r2SCAN-D4/SMD//B3LYP-D4 predicts that HF-induced splitting of SiF$_{3}$-NHSi(CH$_{3}$)$_{3}$ (SiCN model cluster) at its Si–N bond under aqueous conditions (3 added explicit waters, c(etchant) = 1 mol/L, along the associative path) (remark: this method missed its lab check) has a Gibbs energy of the fourth transition state relative to the separated reactants (Si-N breaks and H transfer, 25 °C) of 5.7 kJ/mol and a Gibbs energy of the product complex relative to the separated reactants (25 °C) of -78.3 kJ/mol.

r2SCAN gives the Si-Ca pair (Si$_\text{Zr}$–Ca$_\text{Zr}$) in m-O$_{2}$Zr (charge -2, C1 symmetry, local vibrational mode: the 2nd highest of 3) a share of the mode's kinetic energy (on an O 1.66 Å from the defect's Si) of 0.46, a share of the mode's kinetic energy (on the defect's Si) of 0.25 and a share of the mode's kinetic energy (on an O 1.67 Å from the defect's Si) of 0.20.

optB88-vdW//rev-vdW-DF2 gives CH$_{3}$CH(CH$_{3}$)OH* → CH$_{3}$C(CH$_{3}$)OH* + H* on Ru(0001) precovered with 1.3 cod nm⁻² (1.59 nm² cell, cod: 1,5-cyclooctadiene) (remark: the same calculation in rev-vdW-DF2 missed its lab check on clean surfaces' barriers; any barrier to entering the layer is left out) an energy of the transition state relative to the gas-phase reactant of 0.12 eV.

HSE06 on r2SCAN geometries gives an O atom (bonded to 4 In at 2.14 to 2.31 Å) in amorphous In-Ga-Zn-O (In:Ga:Zn = 10:1:1) (defect-free, melt-quenched sample 5) (remark: such values missed their lab check; a learned potential made the glass) a quadrupole coupling C_Q of ¹⁷O of 2.82 MHz.

r2SCAN gives Ca on the Si site (Ca$_\text{Si}$) in RuSi (Pm$\bar{3}$m, #221) (chemical potentials bounded by the elemental phases or spontaneous vacancy formation, competing compounds not considered) (remark: not checked against measurements; may not be converged with the cell's size) a solution energy (Ru-rich, Ca from bulk Ca) of 0.91 eV and a solution energy (Si-rich, Ca from bulk Ca) of 1.18 eV.

DD-PBE0 on HSE06 geometries predicts that Ge on Al's site next to Zr on Al's site in wurtzite AlN (P63mc) (charge -1, spin 1/2, about Cs symmetry, nucleus: N with 3 Al at 1.85 to 1.89 Å and 1 Zr at 2.14 Å, 2.14 Å from the atom with the most spin, mean of 2 alike) has an isotropic ¹⁴N hyperfine coupling a of 0.29 MHz, an axial ¹⁴N hyperfine coupling b (A∥ = a + 2b) of 1.51 MHz, a quadrupole coupling eQVzz/h of ¹⁴N of -0.85 MHz and a net spin on the atom (in its Voronoi cell) of 0.042 electrons.

DLPNO-CCSD(T)/CBS//B3LYP-D4 plus ωB97M-V/SMD solvation predicts that the cleavage of the Si–O bond of SiH$_{3}$-OH by F⁻ in water (3 added explicit waters, c(etchant) = 1 mol/L, along the associative path) (remark: this method missed its lab check; the change with temperature is unreliable; rough, as its top isn't a saddle) has a log10 of the Eyring rate per bond in s⁻¹ (80 °C, 1 mol/L of etchant) of -0.5.

DLPNO-CCSD(T)/CBS//B3LYP-D4 plus ωB97M-V/SMD solvation gives Al-O bond scission by aqueous HF$_{2}$⁻ in Al(OH)$_{2}$(H$_{2}$O)-OSi(OH)$_{3}$ (a model cluster for Al silicate) (3 added explicit waters, c(etchant) = 1 mol/L, via initial addition of the new group to the metal) (remark: this method missed its lab check; includes the metal's uptake of water; the metal may hold too few waters; forms with a further bridge, which can be much lower, were left out) a Gibbs energy of the reactant complex relative to the separated reactants (25 °C) of -16.3 kJ/mol.